Calculations on a surface O atom (bonded to 3 Al; 3.0 Å below the adsorbate-free surface's top heavy atom) beside intact adsorbed AlMe2Cl on a-Al₂O₃ (7.2 OH/nm²) (surface coverage 0.90 nm⁻²) with HSE06 ΔSCF on r2SCAN+rVV10 geometries (remark: its lab check passed, but had no case like this; one small patch, and a learned potential made the glass; the surface is metastable, as it has a lower form; a bond of the surface opens) yield an O 1s core-electron binding energy (CEBE) from the adsorbate-free substrate's vacuum level on a scale anchored to one measured line of 535.55 eV and an O 1s CLS relative to the substrate component of -0.44 eV.

With PBEsol ΔSCF on r2SCAN+rVV10 geometries, we obtain for an O atom (in a molecule with no bond to the surface; bonded to C; accepting an H bond from O) of intact adsorbed HCOOH on α-cristobalite SiO₂(101) slab terminated by 2.4 Me3SiO and 2.4 OH groups per nm² of surface (surface coverage 0.61 nm⁻²) (remark: its lab check passed, but had no case like this; one of several forms of this termination; at best metastable, as a reacted form is lower) an O 1s core-electron binding energy (CEBE) from the adsorbate-free substrate's vacuum level on a scale anchored to one measured line of 537.52 eV and an O 1s CLS relative to the substrate component of 0.30 eV.

Calculations on an O atom (in C9H17HfN2O3; bonded to H and O, and to Hf of the surface; donating an H bond to O) of the adsorbed product of the step O-Hf(C5H5)(NMe2)2* + O3 → O-Hf(C5H5)(NMe2)(NMeCH2-OOOH)* (earlier: HfCp(NMe2)3 binds at O-H and loses NMe2 as HNMe2) on (1̄11)-oriented monoclinic HfO₂ after surface hydroxylation (2.3 × 10¹⁴ terminal and 2.3 × 10¹⁴ bridging OH groups/cm²) (surface coverage 0.76 nm⁻²) with HSE06 ΔSCF on r2SCAN+rVV10 geometries (remark: its lab check passed, but had no case like this; the product may have lower forms; less sure, as electrons probably drifted into a level that the hole pulls down) yield an O 1s core-electron binding energy (CEBE) from the adsorbate-free substrate's vacuum level on a scale anchored to one measured line of 538.31 eV and an O 1s CLS relative to the substrate component of 3.12 eV.